Within RPBE, Cl on Al's site near Al on Ti's site in Al₃Ti in No. 139 (Strukturbericht D0_22) (remark: not checked against measurements) is found to have a formation energy relative to that of off-center Cl on Ti's site of -0.02 eV.